* rock-salt magnesium oxide, Ti_Mg–V_O pair, charge 0, spin 1, about C4v symmetry, nucleus: Mg with 5 O at 2.09 to 2.11 Å, 4.08 Å from the atom with the most spin: r2SCAN on HSE06 geometries (remark: the isotropic part lacks core polarization) isotropic HFCC of magnesium-25 5.67 MHz, anisotropic ²⁵Mg hyperfine coupling constant b (A∥ = a + 2b) 0.30 MHz
* adsorbate-free Cu(111), C atom (bonded to 2 H, N and C) of intact adsorbed (3-aminopropyl)triethoxysilane, coverage 0.67 × 10¹⁴ cm⁻²: r2SCAN+rVV10 carbon–hydrogen bond length 1.10 Å, carbon–nitrogen bond length 1.48 Å, carbon–carbon bond length 1.51 Å, vertical distance above the highest heavy atom of the adsorbate-free surface 3.0 Å
* HfZrO4 (space group Pc), C on O's site, on the O site with 2 Hf + 2 Zr neighbours at a mean 2.19 Å, net spin 1 μB at charge -1 and 0 μB at charge -2: HISS + one-dimensional multiphonon theory with HSE06 coupling (remark: one charge is never the lowest (negative U); such values missed their lab check badly, and real capture can be far faster) direct multiphonon electron capture cross-section at 300 K, charge state -1 5.1e-24 cm²
* α-quartz germania, P_Ge center, spin magnetic moments of 1 and 0 μB in charge states 0 and -1, respectively: r2SCAN (remark: one charge is never the lowest (negative U); such values missed their lab check) emission FWHM at 0 K for hole capture in charge state -1 0.50 eV
* amorphous InGaZnO4 cooled from the melt at 3 K/ps, O atom (neighbours Ga at 1.93 Å (which has 5 O), Ga at 1.99 Å (5 O), In at 2.26 Å (6 O), In at 2.27 Å (6 O); 1.67 Å from the defect) at an O vacancy (charge +2; the missing O was bonded to 3 Ga; nearest metals Ga at 1.6 Å, Ga at 2.1 Å, Ga at 2.7 Å, Ga at 2.7 Å and In at 3.2 Å): HSE06 on r2SCAN geometries (remark: such values missed their lab check; a learned potential made the glass; includes a lasting rearrangement of the glass) ¹⁷O quadrupolar coupling constant C_Q 3.12 MHz, η (EFG) 0.57
* hexagonal La2O3 (space group P-3m1), F on O's site next to Hf on La's site, charge -1, spin 1/2, on the O site with 6 La at a mean 2.73 Å, about C1 symmetry, nucleus: La with 7 O at 2.32 to 2.73 Å, 3.85 Å from the atom with the most spin: r2SCAN on HSE06 geometries (remark: the cell is far too small for this state; the isotropic part lacks core polarization) A_iso(¹³⁹La) 24.0 MHz, lanthanum-139 axial hyperfine parameter b (with A∥ = a + 2b) -0.42 MHz
* GaAs(110) clean surface, reaction Ga(CH3)3(g) → Ga(CH3)2* + CH3* (dissociative adsorption; Ga(CH3)2 goes to the Bi atom and CH3 to the Ga atom) at two bonded surface atoms (bare Ga and bare Bi), cell cross-section 1.35 nm² parallel to the surface: r2SCAN+rVV10 (remark: not checked against measurements) adsorption energy prior to reaction, negative for binding -0.60 eV, overall reaction energy, from the separated reactants to the product -1.11 eV
* Zn2SnO4 (P4122) with Sb at 3.12% of the Zn positions and a dopant density of 7.7×10^20 cm^-3, periodic neutral impurity centers of point group 2, first coordination shell of 4 O, pristine r2SCAN lattice vectors, non-SOC calculation: TASK on r2SCAN geometries (remark: the same calculation in HSE06 missed its lab check) computed bandgap shift upon doping, measured between the host-like band edges 0.224 eV